First-principles data

Q: What does r2SCAN with HSE06 band edges give for fluorine replacing oxygen in BaAl₂Ge₂O₈ feldspar (8f site at (0.05, 0.12, 0.99))?
A: The ZPL energy for hole capture by the -1 charge state is 3.91 eV, the reorganization energy for hole capture by the q = -1 defect is 2.00 eV, the mean phonon energy ħω for hole capture at q = -1 is 48 meV, the classical barrier ΔE_b for non-radiative hole capture in the -1 charge state is 0.45 eV, the peak emission energy E_em for hole capture at charge -1 (if radiative) is 1.91 eV and the emission linewidth at 300 K for hole capture by the -1 charge state is 0.86 eV.

Q: What does r2SCAN with HSE06 band edges give for a zirconium self-interstitial in ordered Hf₀.₇₅Zr₀.₂₅O₂ (space group P-1) (in the growth regime where the defect forms most readily) (remark: further charges may be stable)?
A: The E_form at the VBM (q = +4) is -9.85 eV, the E_form at the VBM (q = +3) is -6.87 eV, the E_form at the VBM (q = +2) is -3.28 eV, the E_form at the VBM (q = +1) is 0.74 eV, the E_form at the VBM (q = 0) is 4.96 eV and the E_form at the VBM (q = -1) is 10.09 eV.

Task: estimate the r2SCAN+U result for the (100) surface of ZnCoCr4O8 (space group F-43m) (ending in half a plane of Co over Cr2O2).
Answer: surface energy averaged over both terminations 1.70 J/m^2, filled surface-state position with respect to the VB maximum 0.55 eV, surface LUMO depth below the bulk conduction band minimum 0.51 eV and average isotropic surface stress (positive = tensile) 1.5 N/m

Task: estimate the r2SCAN+rVV10 result for a neutral vacant antimony site in Sb₁₆Se₃ (space group R-3m) (Sb-rich chemical potential, lattice site 6c, frac. coords. [0, 0, 0.32]).
Answer: formation energy 0.17 eV

Q: What does r²SCAN give for the strontium–titanium complex (Sr_Hf–Ti_Hf) in ordered Hf₀.₅Zr₀.₅O₂ (space group Pc) (alloy in an ordered configuration) (remark: the host may rearrange around Sr_Hf–Ti_Hf(0))?
A: The metastable (0/1-) thermodynamic transition level above the valence band edge is 0.74 eV.

Q: What does r2SCAN+rVV10 give for the (101) Ba₃Zr₂Se₇ surface (space group I4/mmm) (top layer a half-occupied layer of Ba, then Se)?
A: The Δz of surface Ba (positive away from the slab center) is -0.63 angstrom.

Q: What does r2SCAN+rVV10 give for BaSr₃Ir (space group P2₁)?
A: The ΔH_f is -0.15 eV/atom.

Q: What does r2SCAN with HSE06 band edges give for a zinc-on-selenium antisite defect in ZnBe₃Se₄ (space group P-43m)?
A: The ZPL energy for hole capture by the 0 charge state is 2.08 eV, the reorganization energy for hole capture by the q = 0 defect is 0.92 eV, the mean phonon energy ħω for hole capture at q = 0 is 31 meV, the classical barrier ΔE_b for non-radiative hole capture in the 0 charge state is 0.36 eV, the peak emission energy E_em for hole capture at charge 0 (if radiative) is 1.16 eV and the emission linewidth at 300 K for hole capture by the 0 charge state is 0.54 eV.